| formula | space group | system | theory | calculated band gap [eV] |
|---|---|---|---|---|
| Zr3TiVAg | I4/mmm | - | AM05 | 0.00 |
| Ca4Ru2CoIrSn8 | Cm | - | hybrid DFT (HSE06) | 0.00 |
| IrB | P4/nmm | (100) surface, 4.3 Å film | hybrid DFT (HSE06) | 0.00 |
| Cs2CaCdI6 | - | (10-10) film, about 7 Å thick, with Cl for the outermost I | HISS | 4.39 |
| RbMgIrCl6(11-20) slab | P312 | 9.4 Å film | hybrid DFT (HSE06) | 2.45 |
| CaZnP | C2/m | - | HSEsol | 1.08 |
| Mg3PtAu2 | P4/mmm | (110) surface, 6.7 Å film | hybrid DFT (HSE06) | 0.00 |
| YZn3(001) slab | Pnma | 14.9 Å film | DFT (LDA) | 0.00 |